Si: the Si(001) surface with 1 C, 1 Si, 1 Sn and 2 H added, structure df902f | r2SCAN | energy from the start: -2.64 eV
bismuth cobalt oxide (BiCo3O6) (space group P1) | r²SCAN+U | net magnetic moment: 0.40 μB per atom
La2HfSe5 (space group Pnma) | HSE06 | theoretical band gap: 1.43 eV
La2TeI2 (space group R-3m) | optB86b-vdW | volume: 38.1 Å³ per atom
LiI·H2O (space group Cmcm) | r2SCAN | hole self-trapping energy: 0.63 eV | depth of the self-trapped hole's level: 1.81 eV
CeRh (space group Cmcm) | PBE | volume: 22.0 Å³ per atom
KLiSiF6 (space group F-43m) | r²SCAN+U ΔSCF, scaled to measurement | estimated energy of Eu²⁺'s lowest 4f-5d absorption: 4.03 eV
Pb3Te4 (space group R-3m) | r²SCAN+rVV10 | volume: 33.9 Å³ per atom